Calculated properties

* Si with 4×10¹⁴ cm⁻³ B at +0.32% strain: VASP (PBEsol) (remark: the next with an even envelope) energy splitting to the next level 21.6 meV
* crystal of GaAs strained to +0.44% and doped with 1×10¹³ magnesium atoms per cubic centimeter: VASP (r²SCAN) (remark: the next with an even envelope) energy splitting to the next level 15.3 meV
* crystal of InP strained to +0.6% and doped with 1×10¹³ magnesium atoms per cubic centimeter: VASP (r²SCAN) (remark: the next with an even envelope) energy splitting to the next level 23.6 meV
* GaAs with 1×10¹³ cm⁻³ Ge at +0.3% strain: effective-mass theory with HSE06 parameters and dopant level (remark: the next with an even envelope) energy splitting to the next level 13.0 meV
* GaP doped with beryllium to a concentration of 1×10¹⁵ cm⁻³ at a strain of +0.39%: VASP (r²SCAN) (remark: the next with an even envelope) energy splitting to the next level 22.4 meV
* crystal of SiC strained to +0.6% and doped with 2.2×10¹³ phosphorus atoms per cubic centimeter: VASP (r²SCAN) (remark: the next with an even envelope) energy splitting to the next level 32.4 meV
* InP with 5.5×10¹⁶ cm⁻³ Cd at +0.2% strain: VASP (PBEsol) (remark: the next with an even envelope) energy splitting to the next level 7.83 meV
* silicon containing 3×10¹³ aluminum atoms/cm³ and strained by +0.55%: VASP (PBEsol) (remark: the next with an even envelope) energy splitting to the next level 29.1 meV
* GaP doped with magnesium to a concentration of 1×10¹⁵ cm⁻³ at a strain of +0.5%: VASP (r²SCAN) (remark: the next with an even envelope) energy splitting to the next level 28.9 meV
* +0.6%-strained InP with C impurities at a density of 1.5×10¹⁴ cm⁻³: VASP (PBEsol) (remark: the next with an even envelope) energy splitting to the next level 24.1 meV
* crystal of GaAs strained to +0.55% and doped with 2×10¹³ zinc atoms per cubic centimeter: VASP (r²SCAN) (remark: the next with an even envelope) energy splitting to the next level 16.3 meV
* silicon containing 1×10¹³ antimony atoms/cm³ and strained by −0.1%: VASP (r²SCAN) (remark: the next with an even envelope) energy splitting to the next level 6.32 meV
* Ga-doped Si with a dopant concentration of 4×10¹⁴/cm³ and +0.32% strain: effective-mass theory with HSE06 parameters and dopant level (remark: the next with an even envelope) energy splitting to the next level 23.2 meV
* crystal of InP strained to +0.45% and doped with 1×10¹³ mercury atoms per cubic centimeter: VASP (r²SCAN) (remark: the next with an even envelope) energy splitting to the next level 21.4 meV
* +0.53%-strained InP with Zn impurities at a density of 9×10¹⁴ cm⁻³: effective-mass theory with HSE06 parameters and dopant level (remark: the next with an even envelope) energy splitting to the next level 25.4 meV
* GaAs with 2×10¹³ cm⁻³ Cd at +0.315% strain: VASP (PBEsol) (remark: the next with an even envelope) energy splitting to the next level 10.4 meV
* Cd-doped GaP (3×10¹⁶ cm⁻³) under +0.32% strain: VASP (PBEsol) (remark: the next with an even envelope) energy splitting to the next level 16.3 meV